Crystal & Case & Theory & Remark & Standard Gibbs energy change at 25 °C [kJ/mol] \\
\hline
the aqueous conversion of [TeCl5]⁻ (distorted square pyramidal, singlet) to [TeCl5(H2O)]⁻ (octahedral, singlet) & balanced by liquid water & LC-ωPBE-D3(BJ)/SMD//B3LYP-D4 with no outer waters & not checked against measurements & 18.5 \\
aqueous conversion of [Mg(H3SiO4)(H2O)5]⁺ (octahedral, singlet, ligand bound by 1 O, protonated at O ×3) to [Mg(H3SiO4)(H2O)4]⁺ (trigonal bipyramidal, singlet, ligand bound by 1 O, protonated at O ×3) & balanced by liquid water; ligand, in any protonation state: silicate & r²SCAN-D4/SMD//B3LYP-D4 with no outer waters & not checked against measurements & 5.9 \\
aqueous conversion of [In(C4H4NO2)(H2O)5]²⁺ (octahedral, singlet, ligand bound by 1 amide N) to [In(C4H4NO2)(H2O)6]²⁺ (pentagonal bipyramidal, singlet, ligand bound by 1 amide N) & balanced by liquid water; ligand, in any protonation state: succinimidate & r²SCAN-D4/SMD//B3LYP-D4 with no outer waters & not checked against measurements & 19.9 \\
the aqueous conversion of [Ga(C2H4NO2)(OH)(H2O)3]⁺ (octahedral, singlet, ligand bound by 1 amine N and 1 carboxyl O) to [Ga(C2H4NO2)(OH)(H2O)2]⁺ (trigonal bipyramidal, singlet, ligand bound by 1 amine N and 1 carboxyl O) & balanced by liquid water; ligand, in any protonation state: glycinate & LC-ωPBE-D3(BJ)/SMD//B3LYP-D4 with no outer waters & not checked against measurements & 11.2 \\
aqueous conversion of [Ta(C3H2O4)(OH)3(H2O)] (distorted octahedral, singlet, ligand bound by 2 carboxyl O) to [Ta(C3H3O4)(OH)4(H2O)] (octahedral, singlet, ligand bound by 1 carboxyl O, protonated at carboxyl O) & balanced by liquid water; ligand, in any protonation state: malonate & LC-ωPBE-D3(BJ)/SMD//B3LYP-D4 with no outer waters & not checked against measurements & 16.8 \\
the aqueous conversion of [Zr(C10H12N2O8)(H2O)2] (dodecahedral, singlet, ligand bound by 2 amine N and 4 carboxyl O) to [Zr(C10H12N2O8)(H2O)] (pentagonal bipyramidal, singlet, ligand bound by 2 amine N and 4 carboxyl O) & balanced by liquid water; ligand, in any protonation state: ethylenediaminetetraacetate & LC-ωPBE-D3(BJ)/SMD//B3LYP-D4 with no outer waters & not checked against measurements & 10.7 \\
aqueous conversion of [La(C5H7O2)(H2O)7]²⁺ (capped square antiprismatic, singlet, ligand bound by 2 carbonyl O) to [La(C5H7O2)(H2O)6]²⁺ (square antiprismatic, singlet, ligand bound by 2 carbonyl O) & balanced by liquid water; ligand, in any protonation state: acetylacetonate & ωB97M-V/SMD//B3LYP-D4 with 12 explicit outer waters and a learned potential's vibrations & not checked against measurements; unsure by about 10 kJ/mol & 11.0 \\
aqueous conversion of [Bi(NH2OH)(H2O)7]³⁺ (dodecahedral, singlet, ligand bound by 1 O on N, protonated at amine N) to [Bi(NH2OH)(H2O)8]³⁺ (capped square antiprismatic, singlet, ligand bound by 1 amine N, protonated at O on N) & balanced by liquid water; ligand, in any protonation state: hydroxylamine & ωB97M-V/SMD//B3LYP-D4 with 12 explicit outer waters and a learned potential's vibrations & not checked against measurements; unsure by about 10 kJ/mol & 18.0 \\
the aqueous conversion of [VO(O2)(OH)(H2O)3] (distorted pentagonal bipyramidal, singlet, ligand bound by 2 O) to [VO(HO2)(OH)2] (tetrahedral, singlet, ligand bound by 1 O, protonated at O) & balanced by liquid water; ligand, in any protonation state: peroxide & r²SCAN-D4/SMD//B3LYP-D4 with no outer waters & not checked against measurements & -19.5 \\
the aqueous conversion of [Fe(C2H5NO2)(OH)(H2O)4]²⁺ (octahedral, sextet, ligand bound by 1 carboxyl O, protonated at amine N) to [Fe(C2H5NO2)(OH)(H2O)3]²⁺ (octahedral, sextet, ligand bound by 2 carboxyl O, protonated at amine N) & balanced by liquid water; ligand, in any protonation state: glycinate & ωB97M-V/SMD//B3LYP-D4 with no outer waters & not checked against measurements & 11.8 \\
aqueous conversion of [ZrCl3(H2O)4]⁺ (pentagonal bipyramidal, singlet) to [ZrCl3(H2O)5]⁺ (dodecahedral, singlet) & balanced by liquid water & LC-ωPBE-D3(BJ)/SMD//B3LYP-D4 with no outer waters & not checked against measurements & 13.7 \\
aqueous conversion of [Hf(C2H4NO2)(OH)5]²⁻ (pentagonal bipyramidal, singlet, ligand bound by 1 amine N and 1 carboxyl O) to [Hf(C2H4NO2)(OH)5]²⁻ (octahedral, singlet, ligand bound by 1 amine N) & ligand, in any protonation state: glycinate & ωB97M-V/SMD//B3LYP-D4 with 12 explicit outer waters and a learned potential's vibrations & not checked against measurements; unsure by about 10 kJ/mol & 12.0 \\